DFT results

SiO2(101) (α-cristobalite, 4.9 single silanols/nm²), band of the Si-O stretch of O bonded to Si and Y (the lower in wavenumber of 2 such; one mode per cell) at the reacting site before the step Y-O-H* + HfCl4 → Y-O-HfCl3* + HCl (earlier: YCp3 binds at O-H and loses Cp as CpH, then H2O replaces the grafted group's Cp with OH, releasing CpH (twice)), simulation cell of 1.6 nm² by rev-vdW-DF2 (remark: one OH had gained or lost an atom beforehand, which the equation doesn't show) => average bond length for the stretching mode 1.599 Å
polar orthorhombic (Pca21) Hf0.5Zr0.5O2 with C on 3.12% of the anion sites and compensating vacancies on 3.12% of the O sites, stress-free, one quasi-random Hf16Zr16C2O60 cell, single domain, axis 1 the long one and 3 along the polarization as counted from fluorite by r2SCAN (remark: not checked against measurements) => elastic constant C11 356 GPa, elastic constant C22 405 GPa, elastic constant C33 406 GPa, elastic constant C23 136 GPa, elastic constant C13 110 GPa, elastic constant C12 138 GPa
porous organosilicate glass (SiCOH) with two methyl groups to three Si (modelled as Si27C18O45H54), reaction Si-O + CH3OH → Si-OCH3 + H-O of one molecule with one Si-O bond, at one 1.64 Å bond picked for a low transition state, with the attacked Si bonded to 3 O and 1 C, and the leaving O to 2 Si at an angle of 128° to the bond by PBE0-D3(BJ) on r²SCAN+rVV10 geometries (remark: not checked against measurements; the glass is a bond-switching model) => pre-reactive complex energy relative to the separated reactants (free molecule and empty glass) -0.43 eV
Pca2₁ HfO2 with 6.25% Ba on cation sites, compensated by vacancies on 3.12% of O sites, in-plane cell vectors of the polar phase's (111) plane scaled by 0% biaxial strain, own orientation of lowest energy, one special quasi-random Hf30Ba2O62 cell by PBEsol (remark: not checked against measurements) => shortest edge length of the pseudo-cubic unit cell 5.014 Å, intermediate pseudocubic lattice parameter 5.100 Å, maximum pseudocubic lattice parameter 5.274 Å
gallium monoarsenide (space group F-43m), Cd on Ga's site at the Ga core of the 90° Shockley partial, Burgers vector 1/6⟨112⟩, line along ⟨110⟩, glide plane (111), core structure: glide set, with the double-period reconstruction, one defect per 16.0 Å of line by r2SCAN => shortest interatomic distance to Cd at the core in charge state +1 2.59 Å, Löwdin Q(Cd), core site, charge state +1 1.26 e, lowest-energy site to core center distance (q = +1) 2.6 Å, excess Voronoi cell volume in the defect-free core at its preferred segregation site (charge state +1) 3.8 %
Hf0.5Zr0.5O2 (orthorhombic, (100) orientation) on SiO2 (amorphous), Hf atom (bonded to 6 O at 2.08 to 2.19 Å; 2.2 Å from the defect's centre; 3.5 Å into the orthorhombic Hf0.5Zr0.5O2 from the interface) at an O vacancy (charge +1; spin moment 1 μB; 4.5 Å into the orthorhombic Hf0.5Zr0.5O2 from the interface) in a stack by PBEsol ΔSCF on HSE06 geometries (remark: atoms' shifts narrowly missed their lab check; one small model of the interface; the alloy is an ordered stand-in; the frozen core made Hf's shifts 21% too large in test molecules) => initial-state part of the Hf 4f shift relative to the mean line inside the orthorhombic Hf0.5Zr0.5O2 without the defect 0.37 eV
P on Si's site near the interface of SiO2 on Si(001), 2.7 Å into the Si from interface 1 by r2SCAN (remark: one site in one model; includes a wider rearrangement of the stack; the same calculation in HSE06 missed its lab check) => E(+1/0) − EV, with EV of Si 0.34 eV
diamond cubic elemental silicon, complex of a substitutional gold impurity and interstitial vanadium, N↑ − N↓ equivalent to 1 μB at q = +1 and 2 μB at q = 0 by HSE06 (remark: may be a broken-symmetry spin state; such energies were too low in their lab check) => vertical transition energy for radiative electron capture, initial charge state +1 0.79 eV, vertical photoionization energy for electron emission from charge state 0 0.95 eV, vertical luminescence energy for valence-band hole capture, initial defect charge 0 0.19 eV, Franck-Condon photoionization energy for hole release from charge +1 0.35 eV